Computed values

[rSCAN] ordered VSe1.75S0.25 [#156], ISPIN = 1 (remark: doubtful: it includes the strain energy of another functional's geometry): energy relative to the ferromagnetic start = 142.7 meV per V atom
[mBEEF] Br6K2V [#225], ISPIN = 1 (remark: doubtful: it includes the strain energy of another functional's geometry): energy relative to the ferromagnetic start = 443.3 meV per V atom
[WC] CaCl4I2RbV [#5], AFM, alternating (110) planes (remark: doubtful: it includes the strain energy of another functional's geometry): energy relative to the ferromagnetic start = 3.99 meV per V atom
[LDA] STeV [#10], AFM, alternating (001) planes (remark: doubtful: it includes the strain energy of another functional's geometry): energy relative to the ferromagnetic start = 0.37 meV per V atom
[LDA] PtSe6SnV [#8], ISPIN = 1 (remark: doubtful: it includes the strain energy of another functional's geometry): energy relative to the ferromagnetic start = 46.46 meV per V atom
[SOGGA11] VBr3 [C2/m], spins alternating (001) planes (remark: doubtful: it includes the strain energy of another functional's geometry): energy relative to the ferromagnetic start = 1.26 meV per V atom
[r2SCAN+D3(BJ)] S6SnV2 [#12], ISPIN = 1: energy relative to the ferromagnetic start = 165.7 meV per V atom
[r2SCAN+D3(BJ)] S4Se2VW2 [#156], ISPIN = 1 (remark: doubtful: it includes the strain energy of another functional's geometry): energy relative to the ferromagnetic start = 162.2 meV per V atom
[HSE06] O3PbV [#11], AFM, alternating (010) planes (remark: doubtful: it includes the strain energy of another functional's geometry): energy relative to the ferromagnetic start = 6.90 meV per V atom
[r2SCAN] Pt2Ta5V [#115], ISPIN = 1 (remark: doubtful: it includes the strain energy of another functional's geometry): energy relative to the ferromagnetic start = 90.64 meV per V atom
[mBEEF] La5O12V2 [#12], ISPIN = 1 (remark: doubtful: it includes the strain energy of another functional's geometry): energy relative to the ferromagnetic start = 164.3 meV per V atom
[rMS-RPBEl] Ca2O4V [#55], AFM, alternating (010) planes (remark: doubtful: it includes the strain energy of another functional's geometry): energy relative to the ferromagnetic start = 0.30 meV per V atom
[r2SCAN+rVV10] Pt2SSe5V [#156], AFM, alternating (0001) planes (remark: doubtful: it includes the strain energy of another functional's geometry): energy relative to the ferromagnetic start = 0.17 meV per V atom
[r2SCAN+D3(BJ)] NbS2Se4V2 [#156], ISPIN = 1 (remark: doubtful: it includes the strain energy of another functional's geometry): energy relative to the ferromagnetic start = 208.6 meV per V atom
[r2SCAN+D3(BJ)] NbV2Se4Te2 [P3m1], no spin (remark: doubtful: it includes the strain energy of another functional's geometry): energy relative to the ferromagnetic start = 225.7 meV per V atom
[RPA@PBEsol] HfS4V [#82], ISPIN = 1 (remark: doubtful: it includes the strain energy of another functional's geometry): energy relative to the ferromagnetic start = 133.4 meV per V atom